Calculated properties

- orthorhombic NiPt2 (Immm, orthorhombic): r²SCAN electric field gradient Vzz at Ni 3.71 ×10²¹ V/m², Ni quadrupolar asymmetry parameter ηQ 0.59, magnitude of the Ni quadrupole coupling constant 14.5 MHz, highest pure quadrupole resonance frequency of nickel 7.67 MHz
- orthorhombic Au2Ca2In (Immm, orthorhombic): r²SCAN unscreened Drude plasma frequency ħω_p 4.77 eV, minimum unscreened plasma energy over polarizations 3.64 eV, ħω of the lowest plasmon 11.23 eV, plasmonic quality factor −ε1/ε2 at 633 nm 1.9, solar absorptivity of the opaque material 27 %, T_vis of a 10 nm film 45 %
- tetragonal HfRu4Ti5 (P4/mmm, tetragonal): r²SCAN 5d-projected electron count per Hf site in the occupied bands 3.3, hafnium 5d band centre (filled states only, Fermi level at zero) -1.37 eV, 3d-projected electron count per Ti site in the occupied bands 2.8, titanium 3d band centre (filled states only, Fermi level at zero) -2.31 eV, 4d-projected electron count per Ru site in the occupied bands 7.4, ruthenium 4d band centre (filled states only, Fermi level at zero) -2.93 eV
- Ca2MgGa2 (C2/m): r²SCAN Re(ε) at 633 nm -8.5, imaginary part of the dielectric constant at a wavelength of 633 nm 17